Calculated properties

Calculations on LuPd2Ag in P4/mmm with hybrid DFT (HSE06) yield a bulk modulus B_0 of 120 GPa.

With DFT (PBEsol), we obtain for Cd2In3GaO8 (cadmium indium gallium oxide) in R-3m a bulk modulus B_0 of 146 GPa.